First-principles data

| formula | space group | case | functional | result |
|---|---|---|---|---|
| hexagonal Ir3SrGe2 | P6/mmm, #191 | - | r²SCAN | volume 17.7 Å³ per atom |
| rhombohedral ThYP2 | R-3m, #166 | - | PBEsol, fully quasi-harmonic | PBEsol orientation-averaged coefficient of linear thermal expansion α at room temperature in the full quasiharmonic approximation 7.7 10⁻⁶/K |
| hexagonal Ga2NiCa3Ge3 | P-62m, #189 | - | GGA-PBE | heat of formation -0.43 eV/atom |
| InGa2AlSe4 | P3m1 | - | r²SCAN with independent particles and rev-vdW-DF2's gap | ion-clamped dielectric constant within the independent-particle approximation (IPA) 8.48; variation of the optical absorption onset with polarisation 1.20 eV |
| HfP2S7 | C2 | - | r²SCAN+rVV10 | mass density 2.94 g cm⁻³; energy above the lowest-energy combination of other phases 20 meV/atom; cohesive energy 4.23 eV/atom |
| trigonal Hf2NCl2 | P-3m1, #164 | wavelength: 633, thickness: 10 | GGA-PBEsol | CIELAB chroma C*_ab 12; solar absorptance of a flat surface 49 %; light transmittance τ_v of a layer of thickness 10 nm under daylight illumination 65 %; bandwidth of hyperbolic dispersion 1.14 eV; variation of reflectance R with polarisation at 633 nm 28 points |
| rhombohedral PbZrB2O6 | R-3, #148 | - | r²SCAN | shear modulus μ 47 GPa; Young's modulus 125 GPa |
| orthorhombic TiNF | Pbcm, #57 | - | DD-r²SCANH | calculated band-gap energy 2.18 eV |